At the PBE level, Heusler MgNi2Sn shows a density of states N(E) averaged over approximately E_F ± 0.2 eV of 0.514 states/eV per atom and an average electron speed at the Fermi level of 6.397 10⁵ m/s.